Within r²SCAN, tetragonal Ca2IrSi2 (space group P4/mbm, No. 127) is found to have a color coordinate L* of 70, a CIE a* of -5, a CIE 1976 b* coordinate of 1 and a CIELAB chroma of 5.

Within r²SCAN, monoclinic LaPt2Ge2 (space group P2_1/m, No. 11) is found to have a color coordinate L* of 73, a CIE a* of 6, a CIE 1976 b* coordinate of 4 and a CIELAB chroma of 7.

Within r²SCAN, orthorhombic CoRu (space group Pmma, No. 51) is found to have a color coordinate L* of 87, a CIE a* of 1, a CIE 1976 b* coordinate of -2 and a CIELAB chroma of 2.

Within r²SCAN, TiTaNiPd (space group P4mm) is found to have a color coordinate L* of 81, a CIE a* of -1, a CIE 1976 b* coordinate of 5 and a CIELAB chroma of 5.

Within r²SCAN, TiMnAl2 (space group P4/mmm) is found to have a color coordinate L* of 76, a CIE a* of 0.00, a CIE 1976 b* coordinate of 4 and a CIELAB chroma of 4.

Within r²SCAN, monoclinic Pd3Au2In4 (space group C2/m, No. 12) is found to have a color coordinate L* of 84, a CIE a* of 1, a CIE 1976 b* coordinate of 7 and a CIELAB chroma of 8.

rhombohedral Ti3Ru4Zn (space group R-3m, No. 166) was studied in r²SCAN, where its color coordinate L* equals 81, its CIE a* equals 0.00, its CIE 1976 b* coordinate equals -2 and its CIELAB chroma equals 2.

Within r2SCAN+rVV10, Zr2PI2 (space group P-3m1) is found to have a color coordinate L* of 57, a CIE a* of 10, a CIE 1976 b* coordinate of -8 and a CIELAB chroma of 12.

La2NiAs (space group Cmcm) was studied in r2SCAN+rVV10, where its color coordinate L* equals 70, its CIE a* equals -1, its CIE 1976 b* coordinate equals 3 and its CIELAB chroma equals 3.

Within r²SCAN, trigonal PdAgSn2 (space group P-3m1, No. 164) is found to have a color coordinate L* of 89, a CIE a* of 1, a CIE 1976 b* coordinate of 2 and a CIELAB chroma of 2.

Within r²SCAN, rhombohedral Ba3Rh6PtB2 (space group R-3m, No. 166) is found to have a color coordinate L* of 74, a CIE a* of 2, a CIE 1976 b* coordinate of 4 and a CIELAB chroma of 5.

orthorhombic Rh4Pt (space group Immm, No. 71) was studied in r²SCAN, where its color coordinate L* equals 92, its CIE a* equals 0.00, its CIE 1976 b* coordinate equals 3 and its CIELAB chroma equals 3.

tetragonal TiTaCu2Si4 (space group P4mm, No. 99) was studied in r²SCAN, where its color coordinate L* equals 78, its CIE a* equals 4, its CIE 1976 b* coordinate equals 2 and its CIELAB chroma equals 5.

cubic ScPdZn4 (space group F-43m, No. 216) was studied in r²SCAN, where its color coordinate L* equals 81, its CIE a* equals 8, its CIE 1976 b* coordinate equals 14 and its CIELAB chroma equals 17.

Within r²SCAN, tetragonal Ba2Au7Sb (space group P-4m2, No. 115) is found to have a color coordinate L* of 78, a CIE a* of 1, a CIE 1976 b* coordinate of 5 and a CIELAB chroma of 5.

Within r²SCAN, Au8Zn3 (space group C2/m) is found to have a color coordinate L* of 89, a CIE a* of 2, a CIE 1976 b* coordinate of 16 and a CIELAB chroma of 16.